Computed values

A strontium–vacancy defect pair (Sr_La–V_O) in hexagonal lanthanum sesquioxide (charge 0, spin 1/2, on the O site with 6 La at a mean 2.73 Å, about Cs symmetry, nucleus: La with 7 O at 2.36 to 2.72 Å, 6.18 Å from the atom with the most spin) was studied in DFT-HSE06 (remark: the isotropic part lacks core polarization), where its ¹³⁹La isotropic hyperfine coupling constant equals 11.5 MHz and its ¹³⁹La dipolar hyperfine term A_dip (A∥ = A_iso + 2A_dip) equals 0.20 MHz. Within DD-PBE0 on HSE06 geometries, a lanthanum–hydrogen defect pair (La_Hf–H_i) in ordered Hf0.5Zr0.5O2 in Pc (polar orthorhombic phase, Hf and Zr in alternate (001) planes, charge +1, spin 1/2, about C1 symmetry, nucleus: La with 8 O at 2.30 to 2.94 Å and 1 H at 2.92 Å, part of the defect, 2.31 Å from the atom with the most spin) (remark: a lower, rearranged state exists; the isotropic part lacks core polarization) is found to have a ¹³⁹La isotropic hyperfine coupling constant of 122 MHz and a ¹³⁹La dipolar hyperfine term A_dip (A∥ = A_iso + 2A_dip) of 48.8 MHz.